DFT results

Task: estimate the r2SCAN result for LaRhZnIn3 (Pmma).
Answer: Zn 3d orbital occupancy per atom 10, zinc 3d band centre (filled states only, Fermi level at zero) -7.19 eV, In 5s orbital occupancy per atom 1.1, indium 5s band centre (filled states only, Fermi level at zero) -5.69 eV, In 5p orbital occupancy per atom 2.2 and indium 5p band centre (filled states only, Fermi level at zero) -2.76 eV

Task: estimate the r2SCAN result for LiMnNiGe (F$\bar{4}$3m, #216).
Answer: μ_Mn 3.74 μ_B, μ_Ni 0.28 μ_B and μ_Ge -0.07 μ_B

Q: What does r2SCAN+U give for MgFeRhO$_4$ (P4$_1$22, #91)?
A: The m$_h$ (∥ ab) is 3.2 mₑ and the hole eff. mass (c direction) is 4.6 mₑ.

Task: estimate the r2SCAN result for Sr8In (I4/mmm).
Answer: minimum Sr–Sr interatomic distance 3.79 Å and distance between the nearest strontium and indium atoms 3.93 Å

Task: estimate the r2SCAN result for Sc$_2$Al$_2$Ge$_2$C (I4/mmm, #139).
Answer: magnitude of the Al quadrupole coupling constant 15.6 MHz, max. NQR freq. (Al) 4.47 MHz, main component V$_{zz}$ of the EFG tensor at Ge 1.56 ×10²¹ V/m², EFG asymmetry parameter η at the Ge site 0.00, magnitude of the Ge quadrupole coupling constant 7.38 MHz and max. NQR freq. (Ge) 1.23 MHz

Task: estimate the r2SCAN+rVV10 result for C$_{10}$H$_{18}$CuN$_6$S$_2$ (P$\bar{1}$, #2).
Answer: VB effective density of states at 300 K 9.3e+20 cm^-3, E(VB) − E(VB−1) in the spin channel of the valence-band maximum 0.00 eV and energy spacing ΔE between the α- and β-spin valence-band tops 0.11 eV

Q: What does r2SCAN give for Ba6RuAg (P-31c)?
A: The average volume per atom is 50.6 Å³ per atom.

Q: What does r2SCAN give for PaRuIn (C2/m)?
A: The average volume of protactinium atoms by Bader partitioning is 22.6 Å^3, the average volume of ruthenium atoms by Bader partitioning is 21.3 Å^3 and the average volume of indium atoms by Bader partitioning is 22.3 Å^3.

Q: What does r2SCAN give for Li$_2$CaNpS$_4$ (I$\bar{4}$m2, #119)?
A: The m$_h$ (∥ ab) is 3.1 mₑ and the hole eff. mass (c direction) is 11 mₑ.

Task: estimate the r2SCAN result for Ra3CoN3 (P63/m).
Answer: average volume per atom 25.0 Å³ per atom

Q: What does r2SCAN shifted to the HSE06 gap give for Li$_2$PaNpN$_4$ (I$\bar{4}$m2, #119)?
A: The n(E ⊥ c) at 589 nm is 3.13 and the refractive index n$_c$ at 589 nm is 2.92.

Task: estimate the r2SCAN result for LiSr$_2$InGe$_2$ (Pnma, #62).
Answer: α$_s$ (opaque sample) 50 %, light transmittance τ$_v$ of a 10 nm layer 17 %, hyperbolic spectral bandwidth Δ(ħω) 0.00 eV and average interband ε₂ between 800 and 2500 nm 7.2

Q: What does r2SCAN give for KCo2In9 (P6/mmm)?
A: The reflectance at 450 nm is 63 %, the reflectance at 550 nm is 61 %, the reflectance at 633 nm is 63 % and the reflectance at 650 nm is 63 %.

Q: What does HSE06 give for NbVCl$_6$ (P$\bar{3}$1m, #162)?
A: The size of the largest magnetic moment inside any vanadium atomic sphere is 2.32 μ_B and the size of the largest magnetic moment inside any niobium atomic sphere is 0.48 μ_B.

Q: What does r2SCAN give for Cu$_2$MgO$_4$ (Pbcm, #57)?
A: The distance between the nearest copper and oxygen atoms is 1.82 Å and the distance between the nearest magnesium and oxygen atoms is 2.10 Å.

Q: What does r2SCAN+rVV10 give for SrMnC (P4/nmm, #129)?
A: The magnetic moment per atom is 0.00 μ_B/atom.